Crystal & Symmetry & Theory & Electron effective mass m* [m_0] \\
\hline
C$_5$H$_{13}$NO & P2$_1$/c, No. 14 & r²SCAN+rVV10 & 2.70 \\
C$_4$H$_5$ON$_2$I & P-1, No. 2 & r²SCAN+rVV10 & 1.70 \\
C6H12PN3S & R3m & r²SCAN+rVV10 & 1.00 \\
InPO4 & I-4 & r2SCAN & 0.62 \\
Tl$_2$PrScTe$_4$ (thallium praseodymium scandium telluride) & P2/m, No. 10 & r²SCAN+rVV10 & 0.71 \\
CdZnTiO4 & Cmcm & r2SCAN & 0.63 \\
LaCrS3 & Pnma & r2SCAN & 0.59 \\
Sr2(HF)2(HF2)2(PF6)F & P4122 & r2SCAN & 0.60 \\